DFT results

| crystal | functional | remark | result |
|---|---|---|---|
| rock salt-type BaO (110)/Bi (0001) interface | r²SCAN+rVV10 | - | interface spacing 2.35 Å |
| cubic GeTe (100)/TiO2 (100) [P4_2/mnm] junction | r²SCAN+rVV10 with HSE06 band edges | - | valence band offset of the film with respect to the substrate 3.14 eV; conduction band offset of the film with respect to the substrate 0.0514 eV |
| P4/mmm TiAl(101) on Fm-3m RbCl(110), fit 4 | r²SCAN+rVV10 | this method failed a lab check: work of separation | work per unit area to separate the interface into two free surfaces 0.475 J m-2 |
| SrSiO3 (11-1) grown on Gd2Sn2O7 (110) | r²SCAN+rVV10 | - | work per unit area to separate the interface into two free surfaces 1.10 J m-2; shortest nearest-neighbour distance across the interface 2.13 Å; interface dipole potential -0.226 eV |
| CuAu(101) on LaOCl(001) (matlockite structure) | r²SCAN+rVV10 | this method failed a lab check: a work of adhesion's change between two substrates | reversible work per unit area to separate the interface into two free surfaces 0.420 J m-2; min(W_sep, 2γ_metal) 0.415 J m-2; wetting angle 135 deg |
| NbIr (101) grown on Mg2GeO4 (111) | r²SCAN+rVV10 | - | shortest nearest-neighbour distance across the interface 2.13 Å; interface dipole potential -0.549 eV |
| ScAs/BP (001) metal-semiconductor junction | r2SCAN meta-GGA | - | interfacial energy per unit area (γ_int) 0.787 J m-2 |
| LaScO3/Ba0.5Pb0.5SnO3 on Ba0.5Pb0.5SnO3(001) | a dielectric-dependent hybrid with spin–orbit coupling | this method failed a lab check: barrier for electrons | conduction band offset of the second layer with respect to the first layer -3.07 eV |
| Ag2GeS3 (010) grown on WSe2 (0001) | r²SCAN+rVV10 | - | work per unit area to separate the interface into two free surfaces 0.304 J m-2; shortest nearest-neighbour distance across the interface 3.25 Å; interface dipole potential 0.141 eV |
| In0.125Al0.1875Ga0.6875Sb/InAs on InAs(001) | HSE06 with spin–orbit coupling | - | conduction band offset of the second layer with respect to the first layer -1.01 eV; valence band offset of the first layer with respect to the second layer 0.574 eV; calculated energy gap of the first layer 0.732 eV; calculated energy gap of the second layer 0.300 eV |
| YPt3 (100) grown on orthorhombic SrZrO3 (010) | r²SCAN+rVV10 | this method failed a lab check: work of separation | work per unit area to separate the interface into two free surfaces 2.57 J m-2 |
| KI (110) grown on hexagonal CdSe (11-20) | r²SCAN+rVV10 | - | work per unit area to separate the interface into two free surfaces 0.257 J m-2; shortest nearest-neighbour distance across the interface 3.03 Å; interface dipole potential -1.05 eV |
| MnGa (101) grown on CrO2 (101) | r²SCAN+rVV10 | - | work per unit area to separate the interface into two free surfaces 2.34 J m-2; shortest nearest-neighbour distance across the interface 1.81 Å; ΔΦ (film relative to the substrate) -1.31 eV |
| SnF3 (100) grown on DyNiSb (100) | r²SCAN+rVV10 | - | work per unit area to separate the interface into two free surfaces 1.03 J m-2; shortest nearest-neighbour distance across the interface 2.24 Å; interface dipole potential 0.943 eV |
| Pb2O3 (100)/AlGaAs2 (100) [zincblende (110)] junction | r²SCAN+rVV10 with HSE06 band edges | - | valence band offset of the film with respect to the substrate -1.61 eV; conduction band offset of the film with respect to the substrate -1.37 eV |
| Cu2O (111) grown on AlInN2 (100) [wurtzite (11-20)] | r²SCAN+rVV10 | - | work per unit area to separate the interface into two free surfaces 1.91 J m-2; shortest nearest-neighbour distance across the interface 1.77 Å; interface dipole potential 0.0110 eV |